DFT results

- NaGaGeO4 (I-4), H_i: r2SCAN, against HSE06's band edges donor transition level below the conduction band minimum 1.19 eV, deepest defect level measured from the nearest band edge 1.19 eV, formation energy of H_i⁺ at the VBM relative to H2 gas -2.42 eV
- Ac2AlTiO5N (I4mm), Au_i: r2SCAN, against HSE06's band edges donor transition level below the conduction band minimum 1.24 eV, acceptor charge transition level referenced to the VBM 2.63 eV, deepest defect level measured from the nearest band edge 1.24 eV
- Cd2Ga2S5 (C2), P_S: r2SCAN, against HSE06's band edges donor transition level below the conduction band minimum 1.80 eV, acceptor charge transition level referenced to the VBM 1.47 eV, deepest defect level measured from the nearest band edge 1.41 eV, E_peak of the acceptor emission 0.94 eV, classical capture barrier 0.42 eV
- dysprosium tungstate (Dy2W3O12) (R-3c), Cu_i: r2SCAN, against HSE06's band edges (remark: 4f levels left out) donor transition level below the conduction band minimum 1.03 eV, acceptor charge transition level referenced to the VBM 5.29 eV, deepest defect level measured from the nearest band edge 1.43 eV
- BeAlAsTe (R3m), H_i: r2SCAN, against HSE06's band edges donor transition level below the conduction band minimum 1.28 eV, acceptor charge transition level referenced to the VBM 1.06 eV, deepest defect level measured from the nearest band edge 1.06 eV, formation energy of H_i⁺ at the VBM 0.97 eV
- BiGaWO6 (P31c), N on O's site: r2SCAN, against HSE06's band edges donor transition level below the conduction band minimum 2.37 eV, acceptor transition level of the dopant relative to the valence-band maximum 0.93 eV, deepest defect level measured from the nearest band edge 0.93 eV
- CdZn2BeTe4 (I-42m), interstitial H: r2SCAN+rVV10, against HSE06's band edges donor transition level below the conduction band minimum 1.60 eV, acceptor charge transition level referenced to the VBM 0.92 eV, deepest defect level measured from the nearest band edge 0.92 eV, formation energy of H_i⁺ at the VBM 1.23 eV
- coesite (SiO2) (C2/c), interstitial Cu: r2SCAN, against HSE06's band edges donor transition level below the conduction band minimum 1.77 eV, acceptor charge transition level referenced to the VBM 5.94 eV, deepest defect level measured from the nearest band edge 1.77 eV
- AgCu2TaTe4 (P-42m), interstitial H: r2SCAN+rVV10, against HSE06's band edges donor transition level below the conduction band minimum 1.27 eV, acceptor charge transition level referenced to the VBM 0.83 eV, deepest defect level measured from the nearest band edge 0.83 eV, formation energy of H_i⁺ at the VBM 1.40 eV
- Cu2CdSiTe4 (I-4), interstitial H: r2SCAN, against HSE06's band edges donor transition level below the conduction band minimum 0.80 eV, acceptor charge transition level referenced to the VBM 0.41 eV, deepest defect level measured from the nearest band edge 0.41 eV, formation energy of H_i⁺ at the VBM 1.35 eV
- zincblende ruthenium carbide, H_i: r2SCAN, against HSE06's band edges donor transition level below the conduction band minimum 0.23 eV, acceptor charge transition level referenced to the VBM 1.06 eV, deepest defect level measured from the nearest band edge 0.23 eV, formation energy of H_i⁺ at the VBM 0.84 eV
- GaAl7Sb8 (P3m1), H_i: r2SCAN, against HSE06's band edges donor transition level below the conduction band minimum 0.82 eV, acceptor charge transition level referenced to the VBM 0.49 eV, deepest defect level measured from the nearest band edge 0.49 eV, formation energy of H_i⁺ at the VBM 1.46 eV